DFT results

Compound & Case & Theory & Remark & Rh 3d5/2 core-level binding energy relative to EF (calibrated against one experimental peak) [eV] & Rhodium 3d5/2 core-electron binding energy shift (ΔCEBE) from the same level in the substrate [eV] & Rh 3d5/2 BE shift from the substrate line (initial-state part only) [eV] & Rh 3d5/2 final-state shift vs. the substrate line [eV] \\
\hline
bare Rh(111) surface & surface Rh atom (bonded to 9 Rh, and to In of the adsorbate; level with the adsorbate-free surface's top heavy atom; one of 3 alike) beside reacted InCl3 (split into ClIn (on Rh) and 2 × Cl (on Rh)), coverage 1.01 per nm² & r2SCAN ΔSCF on r2SCAN+rVV10 geometries & its lab check passed, but had no case like this; other products may be lower & 306.83 & -0.39 & -0.49 & 0.10 \\